Calculated properties

When a neutral N interstitial in Ba3SrAu4 (space group Im-3m) (32-atom cell, from the pure elements) is calculated with r²SCAN+SOC (remark: doubtful: it includes the strain energy of another functional's geometry), the E_f is 0.3 eV. When Ga2Si2O7 (space group C2/m) is calculated with r²SCAN, the density ρ is 4.459 g/cc, the mean nearest-neighbour (NN) spacing is 1.676 Å, the unit cell dimension a is 6.263 Å, the unit-cell parameter b is 8.101 Å, the c-axis length is 4.669 Å and the ∠(a, c) of the conventional cell is 104.7 degrees. We ran OFR2 on a Sc-for-Hf substitution in HfRuGa5 (space group P4/mmm) (1 in 4) (remark: doubtful: it includes the strain energy of another functional's geometry) and found that its substitution energy E_sub is -0.7 eV. When the (0 0 1) facet of ZrCo4Ge6 (space group I-42m) (4.3 Å film) is calculated with r²SCAN, the electronic density of states near the Fermi level (within about 0.2 eV) is 0.612 states/eV per atom.